Calculated properties

## TiIrPd₂Si₄ (space group No. 6), +2% biaxial strain in (001), no Poisson relaxation
DFT (PBE) results
calculated band-gap energy: 0.00 eV

## Zn₃SSe₂ (space group No. 119)
DFT (r2SCAN) results
lowest optical phonon frequency at Γ (imaginary shown as negative): 67.89 cm⁻¹

## PbSc2SnO6 (space group P4/mmm), on the lattice of PbTi2SnO6
DFT (PBEsol) results
mean nearest-neighbour distance: 2.100 Å
mean distance between the scandium site and the 6 closest atoms: 1.972 Å

## IrCo₄Ni₂ (space group No. 8)
PET-OMat-S (machine-learned potential) results
remark: without LO-TO splitting
highest Γ-point phonon frequency: 257 cm⁻¹

## InS, free-standing 2D crystal, uniaxial strain εyy = -1.6%, y in-plane and ⊥ shortest lattice vector
DFT (PBE) results
EA: 4.60 eV

## InGaPAs (space group P3m1), at 2 GPa
PET-OMAD-S (machine-learned potential) results
atomic volume: 23.4 Å³ per atom

## LaLuGa₂O₆ (space group No. 123)
MACE-MPA-0 (machine-learned potential) results
atomic volume: 11.5 Å³ per atom

## PtCuAl4 (space group Cmmm), at 3 GPa
DFT (r2SCAN) results
atomic volume: 16.3 Å³ per atom